Q: What does PBEsol give for a selenium-for-sulfur substitution (next to 5 Cd and 1 Sn) in Cd₃S₄Sn [P4/mmm, tetragonal] (1 out of 16)?
A: The substitution energy E_sub is 0.16 eV.